At the harmonic transition-state theory on rev-vdW-DF2 level, the surface step BH2OC(CH3)(CHC(CH3)(O))* → BHOC(CH3)(CHC(CH3)(O))* + H* on the Ir(211) surface (remark: this method missed its lab check on barriers; the path may not begin at the reactant's pose; no saddle, as the path falls straight to the products) shows a log10 of the backward rate constant in s⁻¹ (300 °C, per site at unit coverages) of 5.9 and a log10 of the reaction probability per collision from the gas (300 °C) of 0.0.
According to harmonic transition-state theory on r2SCAN+rVV10//rev-vdW-DF2, the reaction TaI* → Ta* + I* on Si-terminated TaSi2(10-12) precovered with 15.7 Si per nm² (surface cell area 1.53 nm²) (remark: the same calculation in rev-vdW-DF2 missed its lab check on clean surfaces' barriers; the surface itself rearranges; the layer rearranges into a lower form than its reference; an adsorbed state may be short-lived; counts from the reactant's rearranged layer; the top may be too high, as its layer is in a higher form than the reactant's; the layer is metastable) has a log10 of the backward rate constant in s⁻¹ (300 °C, per site at unit coverages) of 9.6.
At the harmonic transition-state theory on optB88-vdW//rev-vdW-DF2 level, the reaction SiH2Cl2* → SiH2Cl* + Cl* on Si-terminated Mo3Si(110) precovered with 8.9 Cl per nm² (1.35 nm² cell) (remark: the same calculation in rev-vdW-DF2 missed its lab check on clean surfaces' barriers; the layer rearranges into a higher form than its reference, and a lower one may exist; DFT didn't follow the whole path) shows a log10 of the backward rate constant in s⁻¹ (300 °C, per site at unit coverages) of 4.4 and a log10 of the reaction probability per collision from the gas (300 °C, if the layer doesn't block it) of -29.2.
At the harmonic transition-state theory on r2SCAN+rVV10//rev-vdW-DF2 level, the loss of one H atom from adsorbed SiH2F2 to the Rh(100) surface, leaving SiHF2* and H* (remark: the same calculation in rev-vdW-DF2 missed its lab check on barriers; it probably has a faster way to split; no saddle was found on the path; a reactant or product has no intact minimum) shows a log10 of the backward rate constant in s⁻¹ (300 °C, per site at unit coverages) of -1.5.
According to harmonic transition-state theory on optB88-vdW//rev-vdW-DF2, the reaction Al(Me-amd)Cl2* → AlCl2* + Me-amd* on Al-terminated NiAl(100) (Me-amd: N,N'-dimethylacetamidinate) (remark: the same calculation in rev-vdW-DF2 missed its lab check on barriers; a lower minimum than the products' lies just after the saddle) has a log10 of the backward rate constant in s⁻¹ (300 °C, per site at unit coverages) of 9.3.
At the harmonic transition-state theory on RPBE//rev-vdW-DF2 level, the reaction Si3H8* → SiH3SiHSiH3* + H* on Si-terminated C54-TiSi2(111) precovered with 3.7 N(CH3)2 per nm² (1.36 nm² cell) (remark: the surface itself rearranges; the layer rearranges into a higher form than its reference, and a lower one may exist) shows a log10 of the backward rate constant in s⁻¹ (300 °C, per site at unit coverages) of 9.0.
According to harmonic transition-state theory on r2SCAN+rVV10//rev-vdW-DF2, the reaction AlH2(hfac)* → AlH2* + hfac* on Al/Cu-terminated θ-CuAl2(101) (hfac: hexafluoroacetylacetonate) (remark: the same calculation in rev-vdW-DF2 missed its lab check on barriers; the surface itself rearranges; the saddle has no imaginary mode on a rigid slab; the barrier may be too low, as DFT didn't follow the whole path; DFT didn't follow the whole path) has a log10 of the backward rate constant in s⁻¹ (300 °C, per site at unit coverages) of 5.7.
According to harmonic transition-state theory on optB88-vdW//rev-vdW-DF2, the reaction cyclo[C(CHCH2)CHCHCHCH]* → cyclo[C(CCH2)CHCHCHCH]* + H* on Ru/Si-terminated CsCl-type RuSi(110) precovered with 14.4 Si per nm² (surface cell area 0.97 nm²) (remark: the same calculation in rev-vdW-DF2 missed its lab check on clean surfaces' barriers; the surface itself rearranges; the barrier may be too high, as the path starts above the reactants' lowest state; the layer rearranges into a higher form than its reference, and a lower one may exist) has a log10 of the backward rate constant in s⁻¹ (300 °C, per site at unit coverages) of 0.5.
According to harmonic transition-state theory on RPBE//rev-vdW-DF2, the reaction Ti(CH3)Cl3* + SiI3* → Ti(CH3)Cl2* + SiClI3* on the Si/Ti-terminated Ti5Si3(0001) surface (remark: the program warned about an electronic state; an adsorbed state has a lower form, perhaps behind a barrier; a pose with a barely broken bond is lower; only an estimate, as no saddle converged) has a log10 of the backward rate constant in s⁻¹ (300 °C, per site at unit coverages) of 5.9.
At the harmonic transition-state theory on rev-vdW-DF2 level, the elementary step Si2H6* → SiH3SiH2* + H* on Si-covered Ru(10-15) with 5.9 preadsorbed Si atoms per nm² (surface cell area 1.35 nm²) (remark: this method missed its lab check on clean surfaces' barriers; an adsorbate has partly split) shows a log10 of the backward rate constant in s⁻¹ (300 °C, per site at unit coverages) of 3.9.
At the harmonic transition-state theory on RPBE//rev-vdW-DF2 level, the reaction HfCp2Cl2* + H* → HfCpCl2* + CpH* on Hf/N-terminated HfN(100) (remark: only an estimate, as no saddle converged) shows a log10 of the backward rate constant in s⁻¹ (300 °C, per site at unit coverages) of -2.2.
At the harmonic transition-state theory on optB88-vdW//rev-vdW-DF2 level, the reaction HI* → H* + I* on Mo(110) precovered with 10.7 F per nm² (1.12 nm² cell) (remark: the same calculation in rev-vdW-DF2 missed its lab check on clean surfaces' barriers; the layer rearranges into a higher form than its reference, and a lower one may exist; the layer has a lower arrangement that the search missed; the saddle is mainly another motion than the bond's breaking) shows a log10 of the backward rate constant in s⁻¹ (300 °C, per site at unit coverages) of -4.4.
At the harmonic transition-state theory on rev-vdW-DF2 level, the reaction SiH3CH3* → CH3* + SiH3* on Si-terminated IrSi(011) (axes b < a < c) precovered with 5.1 F per nm² (surface cell area 1.57 nm²) (remark: this method missed its lab check on clean surfaces' barriers; the barrier may be too high, as the path starts above the reactants' lowest state; the surface itself rearranges; the layer rearranges into a higher form than its reference, and a lower one may exist) shows a log10 of the backward rate constant in s⁻¹ (300 °C, per site at unit coverages) of -18.4 and a log10 of the reaction probability per collision from the gas (300 °C, if the layer doesn't block it) of -23.6.
At the harmonic transition-state theory on RPBE//rev-vdW-DF2 level, the reaction BC* → B* + C* on Al/Co-terminated CoAl(110) (remark: the saddle has no imaginary mode on a rigid slab) shows a log10 of the backward rate constant in s⁻¹ (300 °C, per site at unit coverages) of -1.8.
At the harmonic transition-state theory on r2SCAN+rVV10//rev-vdW-DF2 level, the formation of Ru(CH3CH(CH2)CH3)F4* and Al(CH3CH(CH2)CH3)2F* from RuF4* and Al(CH3CH(CH2)CH3)3F* on the Al/Ru-terminated RuAl(110) slab (remark: the same calculation in rev-vdW-DF2 missed its lab check on barriers; the barrier may be too low, as DFT didn't follow the whole path; the slab's lower magnetic state isn't used) shows a log10 of the backward rate constant in s⁻¹ (300 °C, per site at unit coverages) of -1.5.
At the harmonic transition-state theory on r2SCAN+rVV10//rev-vdW-DF2 level, the reaction HfCpCl2* → HfCpCl* + Cl* on Si-terminated HfSi(210) (axes b < c < a) (remark: the same calculation in rev-vdW-DF2 missed its lab check on barriers; a lower minimum than the products' lies just after the saddle) shows a log10 of the backward rate constant in s⁻¹ (300 °C, per site at unit coverages) of 10.3.
At the harmonic transition-state theory on rev-vdW-DF2 level, CH3C(CH3)CH3(ads) → CH3C(CH2)CH3(ads) + H(ads) on tetragonal WSi2(112) (Si termination, Si precoverage 14.5 nm⁻²) (surface cell area 1.24 nm²) (remark: this method missed its lab check on clean surfaces' barriers; the surface itself rearranges; an adsorbed state may be short-lived; the layer rearranges into a lower form than its reference; the search may have missed a lower arrangement of the layer) shows a log10 of the backward rate constant in s⁻¹ (300 °C, per site at unit coverages) of -6.0.
At the harmonic transition-state theory on RPBE//rev-vdW-DF2 level, the reaction SiH2Cl2* → SiH2Cl* + Cl* on Si-terminated CoSi2(111) precovered with 3.6 CO per nm² (1.12 nm² cell) shows a log10 of the backward rate constant in s⁻¹ (300 °C, per site at unit coverages) of 2.4 and a log10 of the reaction probability per collision from the gas (300 °C, if the layer doesn't block it) of -15.8.
According to harmonic transition-state theory on rev-vdW-DF2, the surface reaction Al(CH3)3Cl(ads) + WO2Cl(ads) → Al(CH3)2Cl(ads) + WO2(CH3)Cl(ads) on W(110) (remark: this method missed its lab check on barriers; only an estimate, as no saddle converged) has a log10 of the backward rate constant in s⁻¹ (300 °C, per site at unit coverages) of 5.4.
According to harmonic transition-state theory on r2SCAN+rVV10//rev-vdW-DF2, the elementary step Si2H6* → SiH3SiH2* + H* on the Ni/Si-terminated NiSi(111) surface precovered by 1.3 iPr-amd nm⁻² (1.54 nm² cell, iPr-amd: N,N'-diisopropylacetamidinate) (remark: the same calculation in rev-vdW-DF2 missed its lab check on clean surfaces' barriers; the layer rearranges into a higher form than its reference, and a lower one may exist; the barrier may be far too high, as the top wasn't joined to the reactant; no saddle, as the path falls straight to the products) has a log10 of the backward rate constant in s⁻¹ (300 °C, per site at unit coverages) of -1.0.
According to harmonic transition-state theory on r2SCAN+rVV10//rev-vdW-DF2, SiH4* → SiH3* + H* on Co/Si-terminated CoSi(100) with 3.2 Me-amd per nm² (1.56 nm² cell, Me-amd: N,N'-dimethylacetamidinate) (remark: the same calculation in rev-vdW-DF2 missed its lab check on clean surfaces' barriers; the layer rearranges into a lower form than its reference; the layer has a lower arrangement that the search missed; the slab's lower magnetic state isn't used) has a log10 of the backward rate constant in s⁻¹ (300 °C, per site at unit coverages) of 7.5.
At the harmonic transition-state theory on optB88-vdW//rev-vdW-DF2 level, the reaction H2* + Cl* → HCl* + H* on Al-terminated Al3Ti(110) precovered with 11.4 Cl per nm² (surface cell area 1.4 nm²) (remark: the same calculation in rev-vdW-DF2 missed its lab check on clean surfaces' barriers; the surface itself rearranges; the layer rearranges into a lower form than its reference; an adsorbed state may be short-lived; the layer has a lower arrangement that the search missed; the barrier may be far too high, as the path may not begin at the reactant's lowest pose; the layer rearranges into a higher form than its reference, and a lower one may exist; may include a further rebuilding of the surface; a lower path, on which other bonds change too, may exist; a lower path may have been missed) shows a log10 of the backward rate constant in s⁻¹ (300 °C, per site at unit coverages) of -11.3.
At the harmonic transition-state theory on optB88-vdW//rev-vdW-DF2 level, the reaction SiCH3* + H* → CH4* + Si* on Si-terminated tetragonal MoSi2(112) precovered with 14.5 O per nm² (1.24 nm² cell) (remark: the same calculation in rev-vdW-DF2 missed its lab check on clean surfaces' barriers; the surface itself rearranges; the layer rearranges into a higher form than its reference, and a lower one may exist; the layer has a lower arrangement that the search missed; may include a further rebuilding of the surface) shows a log10 of the backward rate constant in s⁻¹ (300 °C, per site at unit coverages) of -4.6.
According to harmonic transition-state theory on r2SCAN+rVV10//rev-vdW-DF2, the reaction Si2H6* → 2 SiH3* on Ni-terminated δ-Ni2Si(100) (axes b < a < c) precovered with 2.9 CH2CHCH2 per nm² (surface cell area 1.05 nm²) (remark: the same calculation in rev-vdW-DF2 missed its lab check on clean surfaces' barriers; the layer rearranges into a higher form than its reference, and a lower one may exist; only an estimate, as no saddle converged) has a log10 of the backward rate constant in s⁻¹ (300 °C, per site at unit coverages) of 2.6 and a log10 of the reaction probability per collision from the gas (300 °C, if the layer doesn't block it) of 0.0.